Crystal; Symmetry; Case; Method; Remark; Result
Ru₂TaZrBa₄O₁₂; R3̄m, no. 166; under biaxial strain of +0.5% in the (0001) plane; MACE-MPA-0 (machine-learned potential); -; "energy relative to the unstrained cell 0.459 meV/atom; mean in-plane stress, positive in tension 0.990 GPa"
Pb₇SnSe₄Te₄; Pm, no. 6; under biaxial strain of -2.4% in the (010) plane; r2SCAN+rVV10; -; "energy relative to the unstrained cell 10.49 meV/atom; mean in-plane stress, positive in tension -2.343 GPa"
AlCu₃Ag₄; I4/mmm, no. 139; uniaxially strained by +1.2% along [001]; SevenNet-0 (machine-learned potential); -; "energy relative to the unstrained cell 0.239 meV/atom; uniaxial stress, positive in tension 0.423 GPa"
C₆Cl₄O₂; P2₁/c, no. 14; under biaxial strain of +4.5% in the (001) plane; r2SCAN+D3(BJ); -; "energy relative to the unstrained cell 2.342 meV/atom; mean in-plane stress, positive in tension 0.429 GPa"
Cd₅S₃Se₂; Immm, no. 71; under +2.25% shear between [001] and [100]; r2SCAN meta-GGA; -; "energy relative to the unstrained cell 1.354 meV/atom; shear stress 0.898 GPa"
CoRh₃; Pm3̄m, no. 221; uniaxially strained by +0.75% along [110]; SevenNet-l3i5 (machine-learned potential); -; "energy relative to the unstrained cell 0.634 meV/atom; uniaxial stress, positive in tension 1.990 GPa"
Ti4CN3; Cmmm; +0.8% uniaxial strain along [010]; PET-OMAD-S (machine-learned potential); -; "energy relative to the unstrained cell 0.970 meV/atom; uniaxial stress, positive in tension 4.061 GPa"
Al₅Ni₄Co; P3m1, no. 156; under biaxial strain of -2.4% in the (0001) plane; MACE-MPA-0 (machine-learned potential); -; "energy relative to the unstrained cell 11.72 meV/atom; mean in-plane stress, positive in tension -6.428 GPa"
Li₁₂As₂BiP; Imm2, no. 44; uniaxially strained by -2.4% along [010]; r2SCAN meta-GGA; -; "energy relative to the unstrained cell 3.410 meV/atom; uniaxial stress, positive in tension -2.387 GPa"
MgPb₃Se₄; R3̄m, no. 166; uniaxially strained by +1.5% along [11̄00]; DFT (PBEsol); -; "energy relative to the unstrained cell 1.041 meV/atom; uniaxial stress, positive in tension 0.853 GPa"
La₂AsN; P4/mmm, no. 123; uniaxially strained by -1.2% along [110]; SevenNet-0 (machine-learned potential); -; "energy relative to the unstrained cell 1.589 meV/atom; uniaxial stress, positive in tension -1.767 GPa"
Sn₄K₂SeS₇; P1, no. 1; +3% biaxial (010) strain at constant perpendicular cell length; r2SCAN meta-GGA; -; "energy relative to the unstrained cell 6.233 meV/atom; mean in-plane stress, positive in tension 1.074 GPa"
Mg4IrPtAl2; P-6m2; +2% biaxial strain in the (0001) plane; HSE06 hybrid DFT; doubtful; energy relative to the unstrained cell 10.04 meV/atom
WNbTe₄; -; freestanding sheet, uniaxial strain of +1% in the sheet plane, transverse to the shortest primitive vector; PET-OMAD-S (machine-learned potential); -; "energy relative to the unstrained cell 0.683 meV/atom; uniaxial stress, positive in tension 0.591 N/m"
ZrPb₂O₂Se₂; I4/mmm, no. 139; [110] axis strained by +3%, remaining dimensions unchanged; PET-OMAD-S (machine-learned potential); -; "energy relative to the unstrained cell 11.63 meV/atom; uniaxial stress, positive in tension 5.958 GPa"
Sb4Te3; R-3m; +2.4% uniaxial strain along [0001], other dimensions held; SCAN+rVV10; -; "energy relative to the unstrained cell 1.991 meV/atom; uniaxial stress, positive in tension 0.773 GPa"
Al₂Ga₄As₃Sb₃; P3m1, no. 156; under biaxial strain of -1.5% in the (0001) plane; MACE-MPA-0 (machine-learned potential); -; "energy relative to the unstrained cell 4.336 meV/atom; mean in-plane stress, positive in tension -1.772 GPa"
CdBr₂; -; freestanding sheet, uniaxial strain of +2% in the sheet plane, transverse to the shortest primitive vector, no Poisson relaxation; BLYP; -; "energy relative to the unstrained cell 0.895 meV/atom; uniaxial stress, positive in tension 0.419 N/m"
SnGe₃Si₁₀; R3m, no. 160; +2% biaxial (0001) strain at constant perpendicular cell length; PET-OMat-S (machine-learned potential); -; "energy relative to the unstrained cell 9.605 meV/atom; mean in-plane stress, positive in tension 3.396 GPa"
Ag₆GeSO₈; I4₁/amd, no. 141; under +1.5% shear between [100] and [001]; DFT (PBEsol); -; "energy relative to the unstrained cell 0.274 meV/atom; shear stress 0.434 GPa"
MnK₂GeF₆; R3̄, no. 148; under biaxial strain of +1% in the (0001) plane; PET-OMat-S (machine-learned potential); -; "energy relative to the unstrained cell 0.919 meV/atom; mean in-plane stress, positive in tension 0.901 GPa"
CF-type Al₂CaO₄; -; under biaxial strain of +3% in the (001) plane; PET-OMat-S (machine-learned potential); -; "energy relative to the unstrained cell 18.20 meV/atom; mean in-plane stress, positive in tension 9.413 GPa"
orthorhombic TiBaO₃; -; under +5.4% shear between [001] and [010]; r2SCAN meta-GGA; -; "energy relative to the unstrained cell 2.378 meV/atom; shear stress 0.945 GPa"
Sc₂Te₃; Fddd, no. 70; under biaxial strain of +1% in the (100) plane; MACE-MPA-0 (machine-learned potential); -; "energy relative to the unstrained cell 1.287 meV/atom; mean in-plane stress, positive in tension 0.659 GPa"
Bi8O8Te3S; P4/mmm; +4.5% shear strain between [110] and [001]; PET-OMat-S (machine-learned potential); -; "energy relative to the unstrained cell 0.650 meV/atom; shear stress 0.409 GPa"
Pb₇SSe₅Te; R3m, no. 160; uniaxially strained by +3% along [0001]; GFN1-xTB (tight binding); -; "energy relative to the unstrained cell 2.237 meV/atom; uniaxial stress, positive in tension 0.931 GPa"
Al₄CuAg₂; R3m, no. 160; under biaxial strain of -3% in the (0001) plane; r2SCAN meta-GGA; doubtful; energy relative to the unstrained cell 17.21 meV/atom
RuSb; Pnma, no. 62; under biaxial strain of +2.4% in the (010) plane; CHGNet 0.3.0 (machine-learned potential); doubtful: it relaxed to a cell whose proportions differ from the given one's by over 8%; "energy relative to the unstrained cell 4.145 meV/atom; mean in-plane stress, positive in tension 1.509 GPa"
Cd₃MnMg₄S₄Te₄; Cm, no. 8; uniaxially strained by +3% along [010]; MACE-MPA-0+D3(BJ) (machine-learned potential); -; "energy relative to the unstrained cell 3.224 meV/atom; uniaxial stress, positive in tension 1.215 GPa"
CdZnCs₄Sb₂H₂; Pm, no. 6; [001] axis strained by +1%, remaining dimensions unchanged; r2SCAN meta-GGA; -; "energy relative to the unstrained cell 0.174 meV/atom; uniaxial stress, positive in tension 0.172 GPa"
Pb₅STe₂Se₂; Imm2, no. 44; uniaxially strained by +1% along [010]; DFT (PBEsol); -; "energy relative to the unstrained cell 1.094 meV/atom; uniaxial stress, positive in tension 1.184 GPa"
Al₄Pd₅Y; P4/mmm, no. 123; uniaxially strained by -1.5% along [100]; DFT (PBEsol); doubtful: the k-mesh, or the interpolation on it, may be too coarse; "energy relative to the unstrained cell 1.398 meV/atom; uniaxial stress, positive in tension -1.907 GPa"